Calculated properties

- amorphous In-Zn oxide (In:Zn = 5:1), O atom (bonded to 2 In and 1 Zn; 3.46 Å from the defect) at an O vacancy (charge +2; the missing O was bonded to 4 In; nearest metals In at 2.3 Å, In at 2.7 Å, In at 2.7 Å, In at 2.8 Å and In at 3.4 Å): r2SCAN meta-GGA (remark: such values missed their lab check; a learned potential made the glass) C_Q(¹⁷O) 4.49 MHz, quadrupole asymmetry parameter η 0.26
- SiH$_2$Cl$_2$ on unterminated Ge(111)-(2×2) adatom/rest-atom surface, coverage 0.60 × 10¹⁴ cm⁻², molecular state: HSE06-D3//r2SCAN+rVV10 (remark: the same calculation in r2SCAN+rVV10 missed its lab check; at best metastable, as a reacted form is lower in r2SCAN+rVV10) adsorbate binding energy E$_b$ (more negative = stronger binding) -0.57 eV